Computed values

Within PBEsol, the orthorhombic OSrTeZn (100) surface (Cmc2$_1$) (4.2-Å-thick slab) is found to have an IP of 5.17 eV.

Within vdW-DF-C09, the orthorhombic Ca$_3$InN$_3$ (001) surface (Cmcm) (10.0-Å-thick slab) is found to have an IP of 3.24 eV.

The (100) surface of AgCuAl2Te4 (I-42m) (12.1 Å film) was studied in HSEsol, where its IP equals 5.67 eV.

Within PBEsol, the trigonal NiO$_6$SrTe (11$\bar{2}$0) surface (P312) (5.0-Å-thick slab) is found to have an IP of 6.34 eV.

the orthorhombic KRbS (010) surface (Pnma) (9.9-Å-thick slab) was studied in N12-SX, where its IP equals 3.44 eV.

Within r2SCAN, the monoclinic MnN$_3$SrZr (110) surface (P2$_1$/m) (9.0-Å-thick slab) (remark: doubtful) is found to have an IP of 2.96 eV.

Within rev-vdW-DF2, the monoclinic Mg$_2$Te$_3$Zn (010) surface (Cc) (6.7-Å-thick slab) is found to have an IP of 5.80 eV.

The (11-20) surface of RbNaHg2Br6 (R-3) (7.1 Å film) was studied in PBEsol (remark: doubtful: the cells may differ in a second way, such as a distortion that only some of them made, so their differences needn't come from the stated change), where its IP equals 6.65 eV.

the monoclinic ordered RbCl$_{0.8}$I$_{0.2}$ (010) surface (C2/m) (9.4-Å-thick slab) was studied in PBEsol, where its IP equals 5.28 eV.

Within HISS, the rhombohedral F$_6$RuTl (11$\bar{2}$0) surface (R$\bar{3}$m) (11.6-Å-thick slab) is found to have an IP of 10.10 eV.

Within r2SCAN, a (010)-oriented film of GeMn$_2$O$_4$ (slab thickness of about 14 Å) (remark: not the ground state) is found to have an IP of 4.23 eV.

Within PBEsol, the monoclinic IS$_2$SbSr (110) surface (P2$_1$/m) (12.6-Å-thick slab) is found to have an IP of 5.87 eV.

Within HSE06, a (100) film of CsRbCaCl4 (about 8 Å thick, with Cd for the outermost Ca) is found to have an IP of 6.75 eV.

Within HSE06@PBE, the monoclinic ordered Si$_{0.5}$Ge$_{0.5}$ (001) surface (C2/m) (slab thickness 6.7 Å, H-passivated) (remark: doubtful: the cell's symmetry or starting geometry may have kept it from a lower structure) is found to have an IP of 5.49 eV.

Within LDA, the rhombohedral HgIn$_4$P$_4$S (11$\bar{2}$0) surface (R3m) (6.2-Å-thick slab) is found to have an IP of 5.36 eV.

the orthorhombic GaNOZn (010) surface (Pmc2$_1$) (5.6-Å-thick slab) was studied in LDA, where its IP equals 6.15 eV.

Within r²SCAN+D3(BJ)-ATM, the tetragonal FOV (001) surface (P4$_1$2$_1$2) (9.1-Å-thick slab) is found to have an IP of 3.93 eV.

Within MS0, the (100) surface of AlZrTaO6 (P42nm) (4.7 Å film) is found to have an IP of 7.84 eV.

Within r2SCAN, the tetragonal Al$_2$AsInP$_2$ (100) surface (I$\bar{4}$m2) (4.0-Å-thick slab) is found to have an IP of 5.77 eV.

the orthorhombic BaO$_2$Zn (010) surface (Pna2$_1$) (11.0-Å-thick slab) was studied in MS0, where its IP equals 3.67 eV.

Within HLE16, a (100) film of BaMgAsF (about 11 Å thick (on the ordered crystal's own axes)) is found to have an IP of 4.34 eV.

Within HISS+SOC, the tetragonal ClIPb (100) surface (P4/nmm) (9.5-Å-thick slab) is found to have an IP of 7.20 eV.

Within r2SCAN, the orthorhombic Ag$_2$CrF$_8$Ga (010) surface (Cmmm) (3.8-Å-thick slab) is found to have an IP of 6.78 eV.

Within HSEsol, a neutral Se vacancy defect (next to 2 Pd and 1 Sn) in a sheet of PdSe$_4$Sn (supercell of 36 atoms) (remark: doubtful) is found to have an IP of 5.87 eV.

Within HISS+SOC, neutral antisite Te on the S sublattice (site 1 of 2) in a sheet of ordered In$_2$SSe$_{1.5}$Te$_{0.5}$ (supercell of 20 atoms) (remark: doubtful) is found to have an IP of 6.24 eV.

A freestanding sheet of hexagonal At$_2$Pb (P6$_3$mc) (1-layer slab) was studied in mBEEF, where its IP equals 6.24 eV.

Within BEEF-vdW, the orthorhombic Ce1 Se3 Yb1 (100) surface (Cmcm) (4.0 Å slab) (remark: 4f levels left out) is found to have an IP of 6.05 eV.

A freestanding sheet of monoclinic F$_8$Sn$_2$Zr (C2/m) (1-layer slab) was studied in HSE06, where its IP equals 7.28 eV.

Within HSE06, the monoclinic BrClHNa (010) surface (Cm) (6.6-Å-thick slab) is found to have an IP of 7.23 eV.

The (110) surface of HfNH (F-43m) (7.0 Å film) was studied in HSE06, where its IP equals 4.95 eV.

Within r²SCAN+SOC, the (101) surface of scheelite SrWO4 (I41/a) (4.9 Å film) is found to have an IP of 7.17 eV.

Within HSEsol, the tetragonal GeTe$_4$Zn$_2$ (101) surface (I$\bar{4}$2m) (16.0-Å-thick slab) is found to have an IP of 5.71 eV.